Q: What does r2SCAN meta-GGA give for interstitial P in TaN (tantalum(III) nitride) (space group P-62m) (lowest-energy site, kick-out configuration with P on the N site, P coordinated by 5 N and 5 Ta, host N displaced from lattice sites, P from PH3 releasing H2) (remark: not checked against measurements; the small cell strains the interstitial, raising its energy)?
A: The solution energy E_sol excluding zero-point energy is 4.83 eV and the E_sol (with ZPE) is 4.68 eV.

Q: What does r2SCAN meta-GGA give for interstitial Re in V2AlC (space group P63/mmc) (remark: not checked against measurements)?
A: The E_sol(Re) vs. bulk Re is 4.12 eV.

Q: What does PBEsol on r²SCAN geometries give for an Ni atom inserted into amorphous Zn2SiO4 (q = +2, EF = Eg/2 above the VBM, average of the lowest-energy sites of all cells) (remark: not checked against measurements; a learned potential made the glass)?
A: The solution energy with bulk nickel as the reference state is 0.73 eV and the dissolution energy with respect to a free Ni atom is -4.73 eV.

Q: What does RPBE on r²SCAN geometries give for Ir incorporated on the Zr sublattice in ZrN (zirconium(III) nitride) (space group Fm-3m) (rich limits from the elemental reference phases or the onset of spontaneous vacancy formation, neglecting secondary compound phases) (remark: not checked against measurements)?
A: The Ir impurity formation energy in the Zr-rich limit, referenced to bulk Ir is 4.77 eV and the Ir impurity formation energy in the N-rich limit, referenced to bulk Ir is 2.80 eV.

Q: What does RPBE on rescaled r²SCAN geometries give for the V_Mo–O complex in MoP (molybdenum monophosphide) (space group P-6m2) (O coordinated by 2 Mo and 4 P, vacancy formation energy included, O referenced to O2 gas and removed Mo to elemental Mo) (remark: not checked against measurements)?
A: The solution energy E_sol excluding zero-point energy is 1.85 eV and the dissolution energy with r2SCAN zero-point correction is 1.88 eV.

Task: estimate the optB86b-vdW on r²SCAN geometries result for Sb incorporated on the Al sublattice in AlSc (space group Pm-3m) (rich limits from the elemental reference phases or the onset of spontaneous vacancy formation, neglecting secondary compound phases) (remark: not checked against measurements).
Answer: Sb impurity formation energy in the Sc-rich limit, referenced to bulk Sb -0.72 eV and Sb impurity formation energy in the Al-rich limit, referenced to bulk Sb 0.23 eV

Task: estimate the RPBE on r²SCAN geometries result for Bi incorporated on the Al sublattice in AlTi2N (space group P63/mmc) (remark: not checked against measurements).
Answer: dissolution energy of Bi with elemental bulk Bi and Al as reference states 1.06 eV

Task: estimate the PBEsol on r²SCAN geometries result for an K atom inserted into amorphous Ta50C25N25 (relaxed from the largest voids, site-averaged) (remark: not checked against measurements; a learned potential made the glass).
Answer: solution energy with bulk potassium as the reference state 3.09 eV

Q: What does r2SCAN meta-GGA give for Zr incorporated on the Al sublattice in PtAl2 (platinum dialuminide) (space group Fm-3m) (rich limits from the elemental reference phases or the onset of spontaneous vacancy formation, neglecting secondary compound phases) (remark: not checked against measurements)?
A: The Zr impurity formation energy in the Pt-rich limit, referenced to bulk Zr is -0.98 eV and the Zr impurity formation energy in the Al-rich limit, referenced to bulk Zr is 0.47 eV.

Q: What does optB86b-vdW on r²SCAN geometries give for Fe on Hf's site in HfC (space group Fm-3m) (rich limits set by the pure elements or spontaneous vacancies, ignoring other compounds) (remark: not checked against measurements)?
A: The Fe impurity formation energy in the Hf-rich limit, referenced to bulk Fe is 4.21 eV and the Fe impurity formation energy in the C-rich limit, referenced to bulk Fe is 2.80 eV.

Q: What does r²SCAN+rVV10 on r²SCAN geometries give for an extra Ni atom in hydrogenated amorphous silicon carbonitride (SiCN:H) with 21% H (charge +3, Fermi level at mid-gap, mean over cells' lowest sites) (remark: not checked against measurements; the glass is a bond-switching model; the guest binds to a flaw of the glass in some cells; the glass settled further in some cells; charge or spin leaves the guest in some cells)?
A: The solution energy with bulk nickel as the reference state is 3.87 eV and the dissolution energy with respect to a free Ni atom is -0.98 eV.

Q: What does r2SCAN meta-GGA give for an Ge atom inserted into amorphous ZrO2 (q = +3, EF = Eg/2 above the VBM, average of the lowest-energy sites of all cells) (remark: not checked against measurements; a learned potential made the glass; charge or spin leaves the guest in some cells)?
A: The solution energy with bulk germanium as the reference state is 0.76 eV and the dissolution energy with respect to a free Ge atom is -3.12 eV.

Task: estimate the r2SCAN meta-GGA result for Cu incorporated on the Si sublattice in ZrSi2 (zirconium disilicide) (space group Cmcm) (most favorable crystallographically distinct site) (remark: not checked against measurements).
Answer: dissolution energy of Cu with elemental bulk Cu and Si as reference states 0.03 eV

Q: What does r2SCAN meta-GGA give for interstitial Fe in Ti (titanium) (space group P63/mmc) (remark: not checked against measurements)?
A: The E_sol(Fe) vs. bulk Fe is 1.53 eV.

Q: What does r²SCAN+rVV10 on r²SCAN geometries give for an Ni atom inserted into amorphous La2Si2O7 (q = +2, EF = Eg/2 above the VBM, average of the lowest-energy sites of all cells) (remark: not checked against measurements; a learned potential made the glass; the glass settled further in some cells)?
A: The solution energy with bulk nickel as the reference state is 1.01 eV and the dissolution energy with respect to a free Ni atom is -3.84 eV.

Q: What does r2SCAN meta-GGA give for Ca incorporated on the Rh sublattice in RhSi (rhodium monosilicide) (space group Pnma) (rich limits from the elemental reference phases or the onset of spontaneous vacancy formation, neglecting secondary compound phases) (remark: not checked against measurements)?
A: The Ca impurity formation energy in the Rh-rich limit, referenced to bulk Ca is 3.61 eV and the Ca impurity formation energy in the Si-rich limit, referenced to bulk Ca is 1.92 eV.

Task: estimate the r2SCAN meta-GGA result for the V_Ti–S complex in Ti5Si3 (pentatitanium trisilicide) (space group P63/mcm) (S at V_Ti, lowest-energy of the inequivalent Ti sites, CN = 5 Ti, E_f of V_Ti included, μ_S from H2S releasing H2, μ_Ti from pure Ti) (remark: not checked against measurements; a site further from the vacancy may bind it more).
Answer: solution energy E_sol excluding zero-point energy 0.47 eV and E_sol (with ZPE) 0.40 eV

Task: estimate the PBEsol on r²SCAN geometries result for Na incorporated on the Ta sublattice in Ta2N (tantalum heminitride) (space group P-31m) (remark: not checked against measurements).
Answer: dissolution energy of Na with elemental bulk Na and Ta as reference states 2.58 eV

Task: estimate the RPBE on r²SCAN geometries result for Li incorporated on the Pd sublattice in Pd2Si (dipalladium silicide) (space group P-62m) (most favorable crystallographically distinct site, rich conditions limited only by the pure elements or spontaneous vacancies, no other intermetallics or compounds included) (remark: not checked against measurements).
Answer: Li impurity formation energy in the Pd-rich limit, referenced to bulk Li -0.07 eV and Li impurity formation energy in the Si-rich limit, referenced to bulk Li -1.06 eV

Task: estimate the RPBE on rescaled r²SCAN geometries result for the V_Mo–N complex in Mo3Si (trimolybdenum silicide) (space group Pm-3n) (N adjacent to 1 Si and 3 Mo, including the cost of creating the vacancy, NH3 as N source with H2 as by-product, elemental reservoir for the removed Mo) (remark: not checked against measurements).
Answer: solution energy E_sol excluding zero-point energy 3.85 eV and dissolution energy with r2SCAN zero-point correction 3.43 eV

Task: estimate the r2SCAN meta-GGA result for substitutional Rh in Ta (elemental tantalum) (space group Im-3m) (remark: not checked against measurements).
Answer: E_sol(Rh) vs. bulk Rh -1.44 eV

Q: What does PBEsol on r²SCAN geometries give for Ta incorporated on the Ti sublattice in TiSi2 (titanium disilicide) (space group Cmcm) (rich limits from the elemental reference phases or the onset of spontaneous vacancy formation, neglecting secondary compound phases) (remark: not checked against measurements)?
A: The Ta impurity formation energy in the Ti-rich limit, referenced to bulk Ta is 0.75 eV and the Ta impurity formation energy in the Si-rich limit, referenced to bulk Ta is -1.27 eV.

Q: What does optB86b-vdW on r²SCAN geometries give for Ca incorporated on the Si sublattice in WSi2 (tungsten silicide) (space group I4/mmm) (rich limits from the elemental reference phases or the onset of spontaneous vacancy formation, neglecting secondary compound phases) (remark: not checked against measurements; may not be converged with the cell's size)?
A: The Ca impurity formation energy in the W-rich limit, referenced to bulk Ca is 2.87 eV and the Ca impurity formation energy in the Si-rich limit, referenced to bulk Ca is 3.33 eV.

Q: What does RPBE on rescaled r²SCAN geometries give for the V_C–N complex in W2C (tungsten hemicarbide) (space group P-31m) (energetically preferred C site, N adjacent to 6 W, includes forming the vacancy, N2 gas as the nitrogen source, removed atom going to pure carbon) (remark: not checked against measurements)?
A: The solution energy E_sol excluding zero-point energy is 0.41 eV and the dissolution energy with r2SCAN zero-point correction is 0.43 eV.